First-principles data

| Compound | Space group | Case | Functional | Remark | Result |
|---|---|---|---|---|---|
| interstitial Se inside the layer in free-standing monolayer MoSSe (Janus 2H) | - | - | HSE | the same atoms are lower as another defect; not checked against measurements | uncharged defect formation energy with solid selenium as the reservoir 6.42 eV |
| amorphous InGaZn4O7 capped with amorphous Al2O3 | - | O atom (bonded to 1 Si at 1.65 Å, 1 Ga at 1.90 Å and 1 Zn at 2.17 Å; bonded to the added Si; 3.9 Å into the amorphous InGaZn4O7 from the interface) at Si on Zn's site with added H (charge +1; 2.6 Å into the amorphous InGaZn4O7 from the interface) in a stack | HSE06 ΔSCF | atoms' shifts narrowly missed their lab check; one small model of the interface; includes a wider rearrangement of the stack | E_B − ⟨E_B⟩ for O 1s (average taken inside the amorphous InGaZn4O7 without the defect) 2.02 eV |
| hydrolysis of Si(OSiH3)2(OH)–OSiH3 (a cluster mimicking SiO2) at the Si–O bond promoted by NH3(aq) | - | 3 additional explicit H₂O, etchant at 1 mol L⁻¹, associative reaction path | ωB97M-V/C-PCM//B3LYP-D4 | this method missed its lab check; the change with temperature is unreliable | lg(k/s⁻¹) per bond from Eyring theory at 80 °C and c(etchant) = 1 mol/L 1.8 |
| cyclo[C(CH)CHCHCHCH](ads) + O(ads) → cyclo[C(C)CHCHCHCH](ads) + OH(ads) on Ir(211) | - | - | r2SCAN+rVV10//rev-vdW-DF2 | the same calculation in rev-vdW-DF2 missed its lab check | E_TS − E_IS, with the reactants adsorbed separately as the initial state 1.45 eV |
| the gas-phase dissociative ionization e⁻ + BMe(NMe2) → B(NMe2) + CH3⁺ + 2 e⁻ | - | - | CCSD(T)//ωB97X-D3(BJ) | not checked against measurements | thermodynamic threshold (T = 0 K) 12.61 eV |
| bare W(110) | - | reaction Hf(NMe2)4 → C8H23HfN4* + H* (by C-H scission; Hf(NMe2)4 = tetrakis(dimethylamido)hafnium) at a full inhibitor layer of aniline (bound by aniline → C6H6N* + ½ H2; 2.0 per nm²), less one molecule per cell,, 1.48 nm² cell | optB88-vdW//r2SCAN+rVV10 | not checked against measurements | reaction energy with the products still adsorbed, referenced to the separated reactants -3.18 eV |
| diamond cubic Si | Fd-3m | B on Si's site next to interstitial Fe, charge 0, spin 3/2, about C3v symmetry, nucleus: Si with 4 Si at 2.35 to 2.36 Å, 4.62 Å from the atom with the most spin, mean of 3 alike | DD-PBE0 on HSE06 geometries | the isotropic part lacks core polarization | isotropic HFCC of ²⁹Si -4.00 MHz; ²⁹Si anisotropic HFCC A_aniso (A∥ = A_iso + 2A_aniso) -0.58 MHz |
| theta-Al2O3 | C2/m | vacancy of O next to a vacancy of O, in its lowest form at each charge | HSE | its two charges lie on unlike sites or axes; not checked against measurements | charge-state transition level (-/0) referenced to the VBM 6.38 eV; dε(0/-1)/dP, referenced to the VBM 16 meV/GPa; pressure coefficient of the energy separation from the (0/-1) level up to the CBM 29 meV/GPa |
| aqueous cleavage of the Si-Ge bond of Si(OSiH3)3-GeH3 (a cluster model of SiGe under its native oxide) by F⁻ | - | 3 additional explicit H₂O, etchant at 1 mol L⁻¹, associative reaction path | LC-ωPBE-D3(BJ)/SMD//B3LYP-D4 | this method missed its lab check; rough, as its top isn't a saddle; ωB97M-V's barriers for Ge and SiGe are far above those from measured etch rates | ΔG‡(25 °C, largest rise from reactants or any earlier minimum) 69.8 kJ/mol; lg(k/s⁻¹) per bond from Eyring theory at 25 °C and c(etchant) = 1 mol/L 0.6 |
| zinc-blende InAs | F-43m, cubic | Ga_In, zero net charge | HSE | - | onsite force constant Φ_ii of the gallium atom along any direction 7.9 eV/Å² |
| electron-impact ion-pair formation from gas-phase MoH(CO) producing MoH⁻ and CO⁺ | - | - | B2GP-PLYP-D3(BJ)//ωB97X-D3(BJ) | not checked against measurements; a ground state's spin is unsure; spin-contaminated | thermodynamic threshold (T = 0 K) 14.54 eV |
| SiF3N(CH3)2* → SiF2N(CH3)2* + F* on the Si-terminated tetragonal WSi2(112) surface | - | - | RPBE//rev-vdW-DF2 | the saddle has no imaginary mode on a rigid slab; the reactant is unbound in this method, so this means little | intrinsic activation energy of the surface step, from the adsorbed reactant 0.74 eV |
| single Ru adatom at a B step (with a triangular microfacet) of fcc Co(111) | - | - | RPBE | - | E(step foot) − E(terrace) -0.617 eV |
| the reaction SiFI* → SiI* + F* on Si-terminated hexagonal MoSi2(10-11) | - | - | harmonic transition-state theory on RPBE//rev-vdW-DF2 | the surface itself rearranges | log10 of the forward rate constant in s⁻¹ at 200 °C 8.0; log10 of the forward rate constant in s⁻¹ at 300 °C 8.8; log10 of the forward rate constant in s⁻¹ at 400 °C 9.3 |
| amorphous In-Ga-Zn oxide (In:Ga:Zn = 1:3:6) | - | Zn atom (bonded to 5 O at 1.90 to 2.48 Å), defect-free, quenched sample 1 | r2SCAN with semicore states | such values missed their lab check; a learned potential made the glass; the sign means little, as η is near 1 | electric quadrupole interaction constant C_Q(⁶⁷Zn) 15.0 MHz |
| (0001) face of beta-Si3N4 bearing, per square nanometer, 6.0 F and 6.0 NH, then modified by adsorption of 5.3 HF per square nanometer | - | 1.50 nm² supercell | r2SCAN+rVV10 | a rebuilt layer, which a real surface needn't reach; from a provisional projection | pre-modification mean ICOHP of the back bonds to Si that survive, at surface N that becomes bonded to 1 added H -8.19 eV; ICOHP_avg,after of retained N–Si back bonds for surface N coordinated by 1 added H -8.76 eV |
| single gas-phase pair of neutral Zn and Xe atoms | - | most stable electronic state found, E = 0 for the dissociated atoms | scalar-relativistic Hartree-Fock | not checked against measurements | two-body interaction energy at 0.7 Å separation 774.9 eV; two-body interaction energy at 0.8 Å separation 472.3 eV; two-body interaction energy at 0.9 Å separation 289.4 eV; two-body interaction energy at 1 Å separation 180.8 eV; two-body interaction energy at 1.1 Å separation 116.7 eV; two-body interaction energy at 1.2 Å separation 77.73 eV |
| unsupported w-AlN(11-20) film (P6_3mc, 7 cation layers) | - | before adsorption | one-shot HSE06 on r2SCAN+rVV10 orbitals and geometries | not checked against measurements | surface energy per unit area (mean of both faces) 2.5 J/m^2; total energy minus that of bulk wurtzite (B4, P63mc) 584.1 meV per cation |
| ScCl2 + I⁻ channel of DEA to gaseous ScCl2I | - | - | r2SCAN-D4//ωB97X-D3(BJ) | not checked against measurements | thermodynamic threshold (T = 0 K) 0.80 eV |
| free-standing (110) slab of nonpolar orthorhombic (Pbcn) ZrO2 with 4 cation layers | - | H2O adsorbed on both surfaces at 2 per 39 Å² each, indexed to lattice parameters 5.0, 5.6 and 5.2 Å | one-shot HSE06 on r2SCAN+rVV10 orbitals and geometries | not checked against measurements; the Pbcn crystal isn't quite a minimum; it may have no barrier to the lower form; only metastable | excess energy over the bulk monoclinic (P21/c) polymorph and free H2O molecules at 0 K 134.0 meV per cation |
| clean (111) surface of aluminum | - | Cl atom (in Cl2MoO; bonded to Mo) of the adsorbed product of the step MoO2Cl2 → MoOCl2* + O*, 0.91 nm⁻² coverage | RPBE ΔSCF on r2SCAN+rVV10 geometries | not checked against measurements; the product may have lower forms | Cl 2p3/2 binding energy shift relative to Cl bonded to Mo in gas-phase MoO2Cl2 (work function of the adsorbate-free surface added) -4.34 eV |
| dissociation of adsorbed SiBrCl into adsorbed SiCl and adsorbed Br on the Si-terminated (021) surface of C49-TiSi2 (indexed with a < c < b) | - | - | harmonic transition-state theory on r2SCAN+rVV10//rev-vdW-DF2 | the same calculation in rev-vdW-DF2 missed its lab check on barriers; the surface itself rearranges; no saddle, as the path falls straight to the products | log10 of the forward rate constant in s⁻¹ at 200 °C 11.1; log10 of the forward rate constant in s⁻¹ at 300 °C 11.3; log10 of the forward rate constant in s⁻¹ at 400 °C 11.5; log10 of the reverse rate constant in s⁻¹ at 300 °C, per site at unit coverages 4.2 |
| amorphous TiO2 with 4.1×10¹⁴ OH/cm² | - | HfCl4 adsorbed on a full inhibitor layer of (dimethylamino)trimethylsilane (bound by SiMe3(NMe2) + H* → SiC3H9* + C2H7N; 3.4 per nm²), less one molecule per cell,, 1.46 nm² supercell, gas pressure 10 Pa | transition-state theory on ωB97M-V//r2SCAN+rVV10 | not checked against measurements; one patch of a glass that a learned potential made; with estimated vibrations | log10 of the fractional coverage of physisorbed or chemisorbed intact molecules in equilibrium with the gas at 250 °C, not counting reactions 0.0 |
| (110) face of bare molybdenum | - | ordered monolayer of the phosphonic acid C12H27O3P (R-PO(OH)2 → RPO3* + H2, R = dodecyl), coverage 3.58 molecules nm⁻², 1 per surface cell | optB88-vdW on rev-vdW-DF2 geometries | not checked against measurements | reaction energy per molecule relative to the uncoated surface and gas-phase molecules (negative = favorable) -4.77 eV |